A15 Mo₃Si (No. 223), r2SCAN structure by HSE06 + Boltzmann transport with a constant mean free path (remark: not checked against measurements) -> transverse ordinary magnetoresistance Δρ/ρ0 (three-axis mean, B × mean free path = 100 T·nm) 2.0 %, transverse ordinary magnetoresistance Δρ/ρ0 (three-axis mean, B × mean free path = 1000 T·nm) 36 %, ordinary (orbital) longitudinal magnetoresistance averaged over three axes at a field–mean-free-path product of 100 T nm 0.26 %, ordinary (orbital) longitudinal magnetoresistance averaged over three axes at a field–mean-free-path product of 1000 T nm 2.8 %
Li₃Pb (No. 225), r2SCAN structure by PBEsol + Boltzmann transport with a constant mean free path (remark: not checked against measurements) -> transverse ordinary magnetoresistance Δρ/ρ0 (three-axis mean, B × mean free path = 100 T·nm) 0.62 %, transverse ordinary magnetoresistance Δρ/ρ0 (three-axis mean, B × mean free path = 1000 T·nm) 23 %, ordinary (orbital) longitudinal magnetoresistance averaged over three axes at a field–mean-free-path product of 100 T nm 0.54 %, ordinary (orbital) longitudinal magnetoresistance averaged over three axes at a field–mean-free-path product of 1000 T nm 18 %
Sc₃P (No. 62), r2SCAN structure, axes c < a < b by HSE06 + Boltzmann transport with a constant mean free path (remark: not checked against measurements) -> transverse ordinary magnetoresistance Δρ/ρ0 (three-axis mean, B × mean free path = 100 T·nm) 5.5 %, transverse ordinary magnetoresistance Δρ/ρ0 (three-axis mean, B × mean free path = 1000 T·nm) 150 %, ordinary (orbital) longitudinal magnetoresistance averaged over three axes at a field–mean-free-path product of 100 T nm 2.1 %, ordinary (orbital) longitudinal magnetoresistance averaged over three axes at a field–mean-free-path product of 1000 T nm 24 %
K₃Au₅In (No. 74), r2SCAN structure, axes a < c < b by PBEsol + Boltzmann transport with a constant mean free path (remark: not checked against measurements) -> transverse ordinary magnetoresistance Δρ/ρ0 (three-axis mean, B × mean free path = 100 T·nm) 4.7 %, transverse ordinary magnetoresistance Δρ/ρ0 (three-axis mean, B × mean free path = 1000 T·nm) 87 %, ordinary (orbital) longitudinal magnetoresistance averaged over three axes at a field–mean-free-path product of 100 T nm 2.8 %, ordinary (orbital) longitudinal magnetoresistance averaged over three axes at a field–mean-free-path product of 1000 T nm 35 %
KCu2Se2 (I4/mmm), r2SCAN structure by r2SCAN + spin-orbit coupling + Boltzmann transport with a constant mean free path (remark: not checked against measurements) -> transverse ordinary magnetoresistance Δρ/ρ0 (three-axis mean, B × mean free path = 100 T·nm) 0.91 %, transverse ordinary magnetoresistance Δρ/ρ0 (three-axis mean, B × mean free path = 1000 T·nm) 41 %, ordinary (orbital) longitudinal magnetoresistance averaged over three axes at a field–mean-free-path product of 100 T nm 0.23 %, ordinary (orbital) longitudinal magnetoresistance averaged over three axes at a field–mean-free-path product of 1000 T nm 4.2 %
Chevrel-phase YMo₆Se₈, r2SCAN structure by LAK + Boltzmann transport with a constant mean free path (remark: not checked against measurements) -> transverse ordinary magnetoresistance Δρ/ρ0 (three-axis mean, B × mean free path = 100 T·nm) 1.6 %, transverse ordinary magnetoresistance Δρ/ρ0 (three-axis mean, B × mean free path = 1000 T·nm) 41 %, ordinary (orbital) longitudinal magnetoresistance averaged over three axes at a field–mean-free-path product of 100 T nm 0.73 %, ordinary (orbital) longitudinal magnetoresistance averaged over three axes at a field–mean-free-path product of 1000 T nm 27 %
MoCoB (Pnma), r2SCAN structure, axes b < a < c by LAK + Boltzmann transport with a constant mean free path (remark: not checked against measurements) -> transverse ordinary magnetoresistance Δρ/ρ0 (three-axis mean, B × mean free path = 100 T·nm) 2.0 %, transverse ordinary magnetoresistance Δρ/ρ0 (three-axis mean, B × mean free path = 1000 T·nm) 56 %, ordinary (orbital) longitudinal magnetoresistance averaged over three axes at a field–mean-free-path product of 100 T nm 0.69 %, ordinary (orbital) longitudinal magnetoresistance averaged over three axes at a field–mean-free-path product of 1000 T nm 14 %
Sc2Pd (Fd-3m), r2SCAN structure by HSE06 + Boltzmann transport with a constant mean free path (remark: not checked against measurements; it has a gap, or nearly one, in some functional, so may be no metal) -> transverse ordinary magnetoresistance Δρ/ρ0 (three-axis mean, B × mean free path = 100 T·nm) 1.7 %, transverse ordinary magnetoresistance Δρ/ρ0 (three-axis mean, B × mean free path = 1000 T·nm) 38 %, ordinary (orbital) longitudinal magnetoresistance averaged over three axes at a field–mean-free-path product of 100 T nm 0.94 %, ordinary (orbital) longitudinal magnetoresistance averaged over three axes at a field–mean-free-path product of 1000 T nm 16 %